Simulation summary

compound; case; functional; remark; ¹⁷O quadrupole coupling C_Q (eQV_zz/h) [MHz]; electric field gradient asymmetry parameter
amorphous InGaZnO4; "O atom (neighbours Ga at 1.85 Å (which has 4 O), In at 2.12 Å (5 O), In at 2.15 Å (5 O); 3.63 Å from the defect) at an O vacancy holding two H (charge 0; as two H on metals; the missing O was bonded to 3 In and 1 Ga; nearest metals Ga at 1.7 Å, In at 2.1 Å, In at 2.3 Å, In at 2.6 Å and Zn at 3.4 Å)"; r2SCAN; "such values missed their lab check; a learned potential made the glass"; 4.39; 0.42